Computed values

Q: What does r2SCAN give for Al on Ge's site next to interstitial O in diamond-cubic Ge in Fd-3m (at the measured lattice, charge -1) (remark: such values missed their lab check; one k-point can split like atoms by about 0.3 eV)?
A: The mean initial-state Ge 2p binding energy shift of 2 atoms at 4.1 Å from the defect centre, relative to the pristine crystal is -0.12 eV, the initial-state chemical shift of the germanium 2p binding energy for one atom 4.4 Å from the centre of the defect, referenced to the perfect lattice is -0.41 eV and the mean initial-state Ge 2p binding energy shift of 2 atoms at 4.5 Å from the defect centre, relative to the pristine crystal is -0.26 eV.